First-principles data

We ran r2SCAN meta-GGA on YInPbCl6 (yttrium indium lead chloride) in P312, trigonal and found that its theoretical smallest direct gap is 4.024 eV.

We ran DFT (PBEsol) on Sc4RhCu2In intermetallic in R-3m, rhombohedral and found that its formation energy is -0.50 eV/atom.

When Sr2SeI2 in R-3m, rhombohedral is calculated with PBEsol+D3(BJ), the volume is 35.3 Å³/atom.

We ran DD-RSH-CAM on C6H8Cl4Hg2N2 in P-1, triclinic and found that its theoretical band gap is 5.77 eV.

When Na5HCl4 in I4/mmm, tetragonal is calculated with PET-MAD-S 1.6 (machine-learned potential), the bulk modulus is 26 GPa.

We ran SCAN on InAlN2 (indium aluminum nitride) in P3m1, trigonal and found that its mean electron effective mass is 0.17 m_e.

We ran PET-OMat-S (machine-learned potential) on NbFe2Co8 in C2/m (+5.4% shear strain between [010] and [100]) and found that its energy relative to the unstrained cell is 11.88 meV/atom and its shear stress is 6.075 GPa.

When BaPd2Sb2 (barium palladium antimonide) in I4/mmm, tetragonal (+3.6% [100] uniaxial strain) is calculated with PBEsol+DMFT, the largest lasting moment of a d shell in the paramagnet is 0.019 μB, the largest instantaneous moment of a d shell is 0.649 μB and the mass enhancement of the quasiparticles is 1.015.

When Ca3Y intermetallic in Cmmm, orthorhombic (at 6 gigapascals) is calculated with optB88-vdW, the density of states within about 0.2 eV of the Fermi level is 1.530 states/eV per atom and the mean Fermi velocity is 1.648 10⁵ m/s.

When La2PbI2 (lanthanum lead iodide) in R-3m, rhombohedral (under biaxial strain of +0.5% in the (001) plane) is calculated with vdW-DF3-opt1, the energy relative to the unstrained cell is 0.301 meV/atom and the mean in-plane stress, positive in tension is 0.262 GPa.

We ran r2SCAN meta-GGA on YScTi4Co2 in Pm (at 2.5 GPa) (remark: doubtful: the average over energy may be far from the value at the Fermi level itself, and can even change the other way) and found that its density of states within about 0.2 eV of the Fermi level is 1.187 states/eV per atom.

When In2HfSe3 (indium hafnium selenide) in P2_1/m, monoclinic is calculated with SOGGA11-X, the theoretical band gap is 1.90 eV.